Computed values

| Formula | Symmetry | System | Theory | Remark | Result | measured |
|---|---|---|---|---|---|---|
| NbHf5C6 | C2/m | - | DFT-PBEsol | - | density of states within about 0.4 eV of the Fermi energy 0.189 states/eV per atom | - |
| VW3S8 | Imm2 | under uniaxial strain of +1% in the [100] direction, other dimensions fixed | GFN1-xTB (tight binding) | - | density of states within about 0.4 eV of the Fermi energy 0.393 states/eV per atom; strain energy 0.986 meV per atom; stress along the uniaxial loading direction (positive for tension) 1.678 GPa | - |
| Sn2Nb | Fddd | under uniaxial strain of +0.5% in the [010] direction | DFT-r2SCAN | - | density of states within about 0.4 eV of the Fermi energy 0.471 states/eV per atom | - |
| Fe | I4/mmm | -2.4% biaxial strain parallel to (110) | DFT-PBEsol | - | density of states within about 0.4 eV of the Fermi energy 1.378 states/eV per atom; highest spin moment of any atom 1.080 Bohr magnetons; strain energy 13.45 meV per atom; mean biaxial stress (tension positive) -8.562 GPa | unstrained Fe (γ (fcc), Fm-3m): ordered moment 0.7 μB (for Fe, approximate, metastable γ-Fe at low temperature) |
| CuC5As3H4S | P21 | at 4 GPa | PBE+D3 | - | density of states within about 0.4 eV of the Fermi energy 0.156 states/eV per atom | - |
| Ru8Nb3Ti | P-4m2 | constrained to the TiNb3Co8 lattice | DFT-PBE | - | density of states within about 0.4 eV of the Fermi energy 0.922 states/eV per atom | - |
| Al3RhRu2 | Pmmm | - | DFT-PBE | doubtful | density of states within about 0.4 eV of the Fermi energy 0.544 states/eV per atom | - |
| ordered WReSe3.5Te0.5 | Pm | - | PBE+D3(BJ) | - | density of states within about 0.4 eV of the Fermi energy 0.370 states/eV per atom | - |